Computed values

α-quartz SiO₂ (P3₂21), S_O–Sn_Si, charge 0, atom: Sn with 3 O at 1.92 to 1.94 Å and 1 S at 2.31 Å, part of the defect by r²SCAN ΔSCF (remark: such values missed their lab check, which had only other elements) → Sn 3d core-level binding energy shift relative to substitutional Sn on the Si site in charge state 0 -0.31 eV, initial-state contribution to the Sn 3d core-level shift relative to substitutional Sn on the Si site in charge state 0 0.00 eV, final-state relaxation contribution to the Sn 3d BE shift (reference: Sn on the Si sublattice at charge 0) -0.31 eV